formula	space group	system	method	remark	surface energy [J/m^2]
NiPd2Sc3	P-3m1	(10-10) surface plane, 7.9 Å thick layer	SevenNet-0 (machine-learned potential)	-	1.12
gamma-CsPbI3	Pnma	(010) surface, 9.5 Å film	HSE12	doubtful: it includes the strain energy of another functional's geometry	0.12
Co3RuLa2	P63/mmc	(10-10) surface plane, 8.9 Å thick layer	PET-OMat-S (machine-learned potential)	-	0.74
Nb2TiC	P63/mmc	(10-10) surface plane, 8.0 Å thick layer	r²SCAN	-	2.67
BiCuYb	P63mc	(10-10) surface plane, 7.9 Å thick layer	MACE-MPA-0 (machine-learned potential)	-	0.84
CdAuCs2O	P21/m	(010) surface plane, 7.3 Å thick layer	HSE	doubtful: it includes the strain energy of another functional's geometry	0.22
Al3NiPtRu	P4mm	(110) surface plane, 8.6 Å thick layer	HISS	doubtful: it includes the strain energy of another functional's geometry	1.88
Ni8Mo	I4/mmm	(100) surface plane, 11.2 Å thick layer	MACE-MPA-0 (machine-learned potential)	-	2.70
ZrHf2O	Pnna	(110) surface plane, 9.4 Å thick layer	GGA-PBEsol	-	2.19
Pd3Se2	Cmcm	(100) surface, 5.4 Å film	HISS	doubtful: it includes the strain energy of another functional's geometry	0.49
La5IrGa2	Pbam	(100) surface, 7.9 Å film	GGA-PBEsol	-	0.81
Mn3Ru2CoAs3	Amm2	(010) surface, 11.0 Å film	r²SCAN	-	1.51
Bi4Ga4CdS	R3m	(010) surface plane, 8.9 Å thick layer	r²SCAN	-	0.35
Cr2W6V3	C2/m	(110) surface plane, 12.7 Å thick layer	HSE	doubtful: it includes the strain energy of another functional's geometry	3.69
ordered Hg0.2Zn0.8Te	Imm2	(100) surface plane, 6.5 Å thick layer	LDA	doubtful: it includes the strain energy of another functional's geometry	0.46
Pt2RuSc3	P4/mmm	(110) surface plane, 4.6 Å thick layer	HSE	doubtful: it includes the strain energy of another functional's geometry	1.63
ordered GeSe0.5Te0.5	R3m	(11-20) surface plane, 8.2 Å thick layer	MACE-MPA-0 (machine-learned potential)	-	0.18
FePt3Ga	C2/c	(100) surface, 6.5 Å film	r2SCAN+rVV10	-	1.86
Pd3Mn2	I4/mmm	(001) surface plane, 15.5 Å thick layer	LDA	not the ground state; doubtful: it includes the strain energy of another functional's geometry	1.85
PtFe4	I4/m	(110) surface plane, 13.8 Å thick layer	HSE	doubtful: it includes the strain energy of another functional's geometry	2.19
MoNb11	Cmmm	(010) surface plane, 13.8 Å thick layer	BEEF-vdW	doubtful: it includes the strain energy of another functional's geometry	2.25
Pd3Ti3Ge2Si	P-62m	(10-10) surface plane, 17.0 Å thick layer	AM05	doubtful: it includes the strain energy of another functional's geometry	2.25
PdSrTe	P-6m2	(11-20) surface plane, 9.2 Å thick layer	r²SCAN	-	0.69
Mo2V5	C2/m	(100) surface plane, 13.4 Å thick layer	vdW-DF2	doubtful: it includes the strain energy of another functional's geometry	2.47
Co2PtNi3	R-3m	(0001) surface, 18.5 Å film	GGA-PBEsol	-	1.90
ZnCaSrAs2	Cmc21	(010) surface plane, 8.2 Å thick layer	r²SCAN	-	0.85
LiYCu2P2	P-3m1	(10-10) surface, 10.2 Å film	optB88-vdW	doubtful: it includes the strain energy of another functional's geometry	1.74
V3Ga2	P4/mbm	(100) surface, 13.0 Å film	GGA-PBEsol	-	2.61
Cu5Pd4	I4/mmm	(110) surface plane, 17.0 Å thick layer	r2SCAN+rVV10	-	2.02
Mo6WNb3	P21/m	(010) surface plane, 8.9 Å thick layer	HSE	doubtful: it includes the strain energy of another functional's geometry	3.08
MgSc3Zn	Cmcm	(110) surface, 9.1 Å film	HSE	doubtful: it includes the strain energy of another functional's geometry	1.28
Co2Fe	C2/m	(110) surface plane, 6.8 Å thick layer	GGA-PBEsol	-	2.78